Calculated properties

formula & system & functional & remark & 33 component of the piezoelectric stress tensor e [C m⁻²] \\
\hline
ZrO$_{2}$ (polar orthorhombic Pca2₁) doped with Sc on 12.5% of the cation sublattice and charge-balanced by vacancies on 3.12% of O sites & no applied stress, random alloy modelled by one Zr$_{28}$Sc$_{4}$O$_{62}$ SQS, single-domain, axis convention: 1 the longest axis, 3 parallel to P on the fluorite-referenced branch & r2SCAN+rVV10 & not checked against measurements; the polar phase is strongly distorted; functionals disagree widely & -0.03 \\